formula	symmetry	functional	density [g/cc]	average nearest-neighbor distance [Å]	a-axis length [Å]	c-axis length [Å]	mean distance between the strontium site and the 12 closest atoms [Å]
Li2SrMgP2O8	P-3	DFT-PBE	3.404	1.736	5.041	6.998	2.827